DFT results

We ran PET-OMat-S (machine-learned potential) on stannite copper cobalt tin sulphide (remark: not the ground state) and found that its ΔHf is -0.33 eV/atom.

When Mg4HgTe5 (space group R3m) is calculated with r2SCAN meta-GGA, the ΔHf is -0.88 eV/atom.

When Rb2Ca2SbBi (space group P4mm) is calculated with DFT (PBEsol), the ΔHf is -0.77 eV/atom.

When Pt2CuAl (space group I4/mmm) is calculated with WC (remark: doubtful: it includes the strain energy of another functional's geometry), the ΔHf is -0.71 eV/atom.

We ran DFT (PBEsol) on AgHg2BS4 (space group Pmn2_1) and found that its ΔHf is -0.25 eV/atom.

We ran r²SCAN+D3(BJ) on NbS2Cl2 (space group C2/m) and found that its ΔHf is -1.31 eV/atom.

We ran DFT (PBEsol) on NbVWSi6 (space group Fmm2) and found that its ΔHf is -0.51 eV/atom.

When AlZn2SbSO5 (space group P1) is calculated with MACE-MPA-0+D3(BJ) (machine-learned potential), the ΔHf is -1.71 eV/atom.

We ran HSE06 hybrid DFT on Hg5S4Se (space group R3m) and found that its ΔHf is -0.26 eV/atom.

We ran DFT (PBEsol) on BaSrSn2S6 (space group Amm2) and found that its ΔHf is -1.12 eV/atom.

When MoW2 (space group Cmme) is calculated with PET-OMat-S (machine-learned potential), the ΔHf is 0.00 eV/atom.

When Gd3GaO6 (space group R3) is calculated with r2SCAN meta-GGA, the ΔHf is -3.20 eV/atom.

We ran PET-OMAD-S (machine-learned potential) on InGa2SbAs2 (space group Imm2) and found that its ΔHf is -0.19 eV/atom.

When La2Pt2SbP (space group P3m1) is calculated with DFT (PBEsol), the ΔHf is -1.24 eV/atom.

We ran HSE06 hybrid DFT on Mg3HgS3Te (space group Pmm2) and found that its ΔHf is -1.14 eV/atom.

We ran WC on RbKSc2S4 (space group P-6m2) and found that its ΔHf is -1.81 eV/atom.